monoclinic CuCrO2 in C2/m, no. 12, neutral oxygen vacancy defect, 32-atom host supercell / rSCAN / total spin magnetic moment of the cell 0.000 Bohr magnetons / maximum local spin moment 2.891 Bohr magnetons
PbFCl-type BaFI, iodine-site tellurium, substituted fraction x = 1/8 / PBEsol / total spin magnetic moment of the cell 1 Bohr magnetons / maximum local spin moment 0.331 Bohr magnetons
Ga4Se3S in P3m1, Fe substituting for Ga (site 4 of 4), under +2% of biaxial strain in the (0001) plane, 1 in 16 / PBE+D3(BJ) (remark: doubtful) / total spin magnetic moment of the cell 3 Bohr magnetons
tetragonal RbMnSb in P4/nmm, no. 129, neutral antimony vacancy defect, -1.5% biaxial epitaxial strain on (001) (ordered-phase indexing), 24-atom simulation cell / PBE (remark: doubtful) / total spin magnetic moment of the cell 0.333 Bohr magnetons / maximum local spin moment 4.257 Bohr magnetons
orthorhombic Cs2SiAsP in Ima2, no. 46, neutral phosphorus on the silicon site, 30-atom host supercell / PBEsol / total spin magnetic moment of the cell 0.986 Bohr magnetons / maximum local spin moment 0.078 Bohr magnetons
orthorhombic Zr2HfSiO8 in Cmmm, no. 65, hafnium-site niobium, substituted fraction x = 1/4 / vdW-DF-C09 / total spin magnetic moment of the cell 1 Bohr magnetons / maximum local spin moment 0.747 Bohr magnetons
ScAl3O6 in R3, neutral Al vacancy (site 3 of 3), 40-atom cell / PBEsol / total spin magnetic moment of the cell 3 Bohr magnetons / maximum local spin moment 0.258 Bohr magnetons
cubic Na3OBr in Pm-3m, no. 221, bromine-site sulfur, with 25% sulfur / PBEsol / total spin magnetic moment of the cell 1 Bohr magnetons / maximum local spin moment 0.283 Bohr magnetons
orthorhombic Sr3GaP3 in Cmce, no. 64, neutral strontium vacancy defect (7-fold site), 28-atom host supercell / r²SCAN (remark: doubtful: the moment doesn't fit the electron count, so bands are partly filled on this k-mesh) / total spin magnetic moment of the cell 1.375 Bohr magnetons / maximum local spin moment 0.151 Bohr magnetons
trigonal Ba2SbI in P3m1, no. 156, neutral iodine vacancy defect, 36-atom host supercell / PBE (remark: doubtful) / total spin magnetic moment of the cell 0.000 Bohr magnetons / maximum local spin moment 0.000 Bohr magnetons
cubic diamond (C), neutral hydrogen at an interstitial site, 32-atom host supercell / r2SCAN+D4 / total spin magnetic moment of the cell 1 Bohr magnetons / maximum local spin moment 0.136 Bohr magnetons
SrTiO3 in P4/mmm, N substituting for O (site 2 of 2), under +1% of biaxial strain in the (001) plane, 16.7% N / revTPSS / total spin magnetic moment of the cell 1 Bohr magnetons / maximum local spin moment 0.519 Bohr magnetons
alpha-LiSiNO, neutral lithium on the silicon site, 32-atom host supercell / PW91 (remark: doubtful) / total spin magnetic moment of the cell 0.019 Bohr magnetons / maximum local spin moment 0.057 Bohr magnetons
orthorhombic ordered BiOBr0.5Cl0.5 in Imma, no. 74, bismuth-site lead (site 2 of 2), substituted fraction x = 1/8 / PBE+D3(BJ) (remark: doubtful: the moment doesn't fit the electron count, so bands are partly filled on this k-mesh) / total spin magnetic moment of the cell 0.793 Bohr magnetons / maximum local spin moment 0.143 Bohr magnetons
monoclinic GeC3O8 in C2, no. 5, carbon-site gallium (site 2 of 2), substituted fraction x = 1/6 / LDA / total spin magnetic moment of the cell 0.988 Bohr magnetons / maximum local spin moment 0.101 Bohr magnetons
ilmenite-type ZnGeO3, germanium-site gallium, with 25% gallium / PBE / total spin magnetic moment of the cell 0.997 Bohr magnetons / maximum local spin moment 0.120 Bohr magnetons
hexagonal WS2 in P6_3/mmc, no. 194, tungsten-site gallium, with 12.5% gallium / PBE+D3(BJ) (remark: doubtful) / total spin magnetic moment of the cell 0.094 Bohr magnetons / maximum local spin moment 0.017 Bohr magnetons
Bi2ScSbSe2Te4, neutral tellurium vacancy defect (next to 3 Bi, 2 Sb and 1 Sc) in a sheet, 20-atom host supercell / PBE (remark: doubtful) / total spin magnetic moment of the cell 0.220 Bohr magnetons / maximum local spin moment 0.042 Bohr magnetons
SbVS4 in P-6m2, Pb substituting for Sb, 1 in 4 / vdW-DF-cx (remark: doubtful) / total spin magnetic moment of the cell 1.786 Bohr magnetons
rhombohedral Al4C3 in R-3m, Si substituting for Al (site 1 of 2), 1 in 16 / LDA (remark: doubtful) / total spin magnetic moment of the cell 0.001 Bohr magnetons / maximum local spin moment 0.000 Bohr magnetons
wolframite-type MnMoO4, manganese-site indium, substituted fraction x = 1/4 / PBE (remark: not the ground state) / total spin magnetic moment of the cell 14.01 Bohr magnetons / maximum local spin moment 4.175 Bohr magnetons
BN, Ge substituting for B in a sheet, 1 in 16 / r²SCAN / total spin magnetic moment of the cell 1 Bohr magnetons / maximum local spin moment 0.311 Bohr magnetons
orthorhombic KCl in Immm, no. 71, neutral potassium vacancy defect, -1% biaxial strain in the (110) plane, 32-atom supercell / PBEsol / total spin magnetic moment of the cell 0.962 Bohr magnetons / maximum local spin moment 0.105 Bohr magnetons
rhombohedral ordered Sc0.4In0.4Ga0.2N in R3m, no. 160, neutral native nitrogen interstitial, 30-atom host supercell / PBE / total spin magnetic moment of the cell 1 Bohr magnetons / maximum local spin moment 0.308 Bohr magnetons